Formula & Space group & Case & Functional & Remark & Result \\
\hline
a-InGaZnO (In:Ga:Zn = 4:2:3) & - & O atom (bonded to 3 In; 3.18 Å from the defect) at an O vacancy holding one H (charge -1; as H on metal; the missing O was bonded to 3 In; nearest metals In at 1.4 Å, In at 2.1 Å, In at 2.3 Å, Zn at 2.9 Å and Zn at 3.3 Å) & HSE06 on r²SCAN geometries & such values missed their lab check; a learned potential made the glass; it may ionize in a larger cell; metals trap two of the electrons, and in HSE06 such forms are almost never as stable as charge +1; the sign means little, as η is near 1 & ¹⁷O quadrupole coupling constant (C_Q) -3.97 MHz \\
monoclinic HfO2 & P21/c & interstitial O, charge +1, spin 1/2, about C1 symmetry, nucleus: O with 1 O at 1.38 Å and 3 Hf at 2.17 to 2.77 Å, part of the defect and with the most spin & HSE06 hybrid DFT & - & isotropic ¹⁷O hyperfine constant A_iso -43.7 MHz; ¹⁷O axial hyperfine parameter b with A∥ = a + 2b -102 MHz; Voronoi atomic spin population ρ 0.551 electrons; local s-channel spin population (PAW-sphere projection) 0.009 electrons; atomic p spin population ρp (PAW sphere) 0.503 electrons \\
Gd-doped polar orthorhombic ZrO2 (Pca2₁) with Gd on 12.5% of cation sites and charge-compensating vacancies on 3.12% of O sites & - & σ = 0, Zr28Gd4O62 SQS (one configuration), monodomain, direction 1 = longest axis, direction 3 = +P defined from the fluorite structure & DFT (PBEsol) & not checked against measurements; a more distorted form of the stress-free polar phase is lower & elastic stiffness coefficient c11 (Voigt notation) 323 GPa; elastic stiffness coefficient c22 (Voigt notation) 348 GPa; elastic stiffness coefficient c33 (Voigt notation) 360 GPa; elastic stiffness coefficient c23 (Voigt notation) 132 GPa; elastic stiffness coefficient c13 (Voigt notation) 119 GPa; elastic stiffness coefficient c12 (Voigt notation) 138 GPa \\
gaseous SnHEt & - & name: ethylhydridotin & PBE0-D3(BJ)//ωB97X-D3(BJ) & not checked against measurements & vertical IE 8.10 eV; adiabatic IE 7.75 eV; VEA 0.95 eV; EA_adiab 1.03 eV; vertical detachment energy (VDE) of the anion 1.04 eV \\